DFT results

r²SCAN run on trigonal AgF6Te [P-31c, #163] finished: volume-normalised absorption cross-section of a small spherical particle in water over 400–700 nm = 10 μm²/μm³, volume-normalised absorption cross-section of a small spherical particle in water over 700–1350 nm = 11 μm²/μm³
r²SCAN run on monoclinic Au6GaGe2 [C2/m, #12] finished: volume-normalised absorption cross-section of a small spherical particle in water over 400–700 nm = 16 μm²/μm³, volume-normalised absorption cross-section of a small spherical particle in water over 700–1350 nm = 2.8 μm²/μm³
r²SCAN run on rhombohedral Mg3Rh8Y [R3m, #160] finished: volume-normalised absorption cross-section of a small spherical particle in water over 400–700 nm = 14 μm²/μm³, volume-normalised absorption cross-section of a small spherical particle in water over 700–1350 nm = 2.7 μm²/μm³
r²SCAN+rVV10 run on Ca3Cu2Sn2P4 [P-3m1] finished: volume-normalised absorption cross-section of a small spherical particle in water over 400–700 nm = 6.0 μm²/μm³, volume-normalised absorption cross-section of a small spherical particle in water over 700–1350 nm = 0.45 μm²/μm³
r²SCAN+rVV10 run on hexagonal AuBi2Ca3Sn3 [P-62m, #189] finished: volume-normalised absorption cross-section of a small spherical particle in water over 400–700 nm = 14 μm²/μm³, volume-normalised absorption cross-section of a small spherical particle in water over 700–1350 nm = 7.8 μm²/μm³
r²SCAN run on orthorhombic PtRhSr2Zn [Imm2, #44] finished: volume-normalised absorption cross-section of a small spherical particle in water over 400–700 nm = 20 μm²/μm³, volume-normalised absorption cross-section of a small spherical particle in water over 700–1350 nm = 7.5 μm²/μm³
r²SCAN run on tetragonal Fe2HfP2 [I4/mmm, #139] finished: volume-normalised absorption cross-section of a small spherical particle in water over 400–700 nm = 14 μm²/μm³, volume-normalised absorption cross-section of a small spherical particle in water over 700–1350 nm = 6.3 μm²/μm³
r²SCAN run on monoclinic LaO6Ta2 [C2/m, #12] finished: volume-normalised absorption cross-section of a small spherical particle in water over 400–700 nm = 5.9 μm²/μm³, volume-normalised absorption cross-section of a small spherical particle in water over 700–1350 nm = 18 μm²/μm³
r²SCAN run on hexagonal Al5Ba5Ge [P-6m2, #187] finished: volume-normalised absorption cross-section of a small spherical particle in water over 400–700 nm = 15 μm²/μm³, volume-normalised absorption cross-section of a small spherical particle in water over 700–1350 nm = 4.9 μm²/μm³
r²SCAN run on rhombohedral IrSeY2 [R-3m, #166] finished: volume-normalised absorption cross-section of a small spherical particle in water over 400–700 nm = 15 μm²/μm³, volume-normalised absorption cross-section of a small spherical particle in water over 700–1350 nm = 8.3 μm²/μm³
r²SCAN run on Zr7PS12 [R-3] finished: volume-normalised absorption cross-section of a small spherical particle in water over 400–700 nm = 9.6 μm²/μm³, volume-normalised absorption cross-section of a small spherical particle in water over 700–1350 nm = 1.9 μm²/μm³
r²SCAN run on tetragonal AlPt2YZn [I-4m2, #119] finished: volume-normalised absorption cross-section of a small spherical particle in water over 400–700 nm = 26 μm²/μm³, volume-normalised absorption cross-section of a small spherical particle in water over 700–1350 nm = 3.9 μm²/μm³
r²SCAN run on cubic AlTi2V [Fm-3m, #225] finished: volume-normalised absorption cross-section of a small spherical particle in water over 400–700 nm = 10 μm²/μm³, volume-normalised absorption cross-section of a small spherical particle in water over 700–1350 nm = 4.8 μm²/μm³
r²SCAN run on tetragonal BIr4Mg2Sc2 [I4/mmm, #139] finished: volume-normalised absorption cross-section of a small spherical particle in water over 400–700 nm = 15 μm²/μm³, volume-normalised absorption cross-section of a small spherical particle in water over 700–1350 nm = 3.4 μm²/μm³
r²SCAN run on rhombohedral H6PtPu [R-3m, #166] finished: volume-normalised absorption cross-section of a small spherical particle in water over 400–700 nm = 11 μm²/μm³, volume-normalised absorption cross-section of a small spherical particle in water over 700–1350 nm = 18 μm²/μm³
r²SCAN run on CuAu7 [Fm-3m] finished: volume-normalised absorption cross-section of a small spherical particle in water over 400–700 nm = 32 μm²/μm³, volume-normalised absorption cross-section of a small spherical particle in water over 700–1350 nm = 0.72 μm²/μm³
r²SCAN run on Mg2PdSi [P63/mmc] finished: volume-normalised absorption cross-section of a small spherical particle in water over 400–700 nm = 15 μm²/μm³, volume-normalised absorption cross-section of a small spherical particle in water over 700–1350 nm = 5.8 μm²/μm³
r²SCAN run on monoclinic Hf3S6Sc [C2/m, #12] finished: volume-normalised absorption cross-section of a small spherical particle in water over 400–700 nm = 19 μm²/μm³, volume-normalised absorption cross-section of a small spherical particle in water over 700–1350 nm = 17 μm²/μm³
r²SCAN run on CaCuAgSn2 [I-4m2] finished: volume-normalised absorption cross-section of a small spherical particle in water over 400–700 nm = 16 μm²/μm³, volume-normalised absorption cross-section of a small spherical particle in water over 700–1350 nm = 11 μm²/μm³
r²SCAN run on B2 ReTi finished: volume-normalised absorption cross-section of a small spherical particle in water over 400–700 nm = 13 μm²/μm³, volume-normalised absorption cross-section of a small spherical particle in water over 700–1350 nm = 5.6 μm²/μm³
r²SCAN run on monoclinic Al3La2Zn2 [C2/m, #12] finished: volume-normalised absorption cross-section of a small spherical particle in water over 400–700 nm = 12 μm²/μm³, volume-normalised absorption cross-section of a small spherical particle in water over 700–1350 nm = 4.2 μm²/μm³
r²SCAN run on rhombohedral MoW6 [R-3, #148] finished: volume-normalised absorption cross-section of a small spherical particle in water over 400–700 nm = 10 μm²/μm³, volume-normalised absorption cross-section of a small spherical particle in water over 700–1350 nm = 5.4 μm²/μm³
r²SCAN run on rhombohedral Au2Ga2Ni3 [R-3m, #166] finished: volume-normalised absorption cross-section of a small spherical particle in water over 400–700 nm = 22 μm²/μm³, volume-normalised absorption cross-section of a small spherical particle in water over 700–1350 nm = 5.4 μm²/μm³
r²SCAN run on orthorhombic Al3NiY [Pnma, #62] finished: volume-normalised absorption cross-section of a small spherical particle in water over 400–700 nm = 13 μm²/μm³, volume-normalised absorption cross-section of a small spherical particle in water over 700–1350 nm = 5.9 μm²/μm³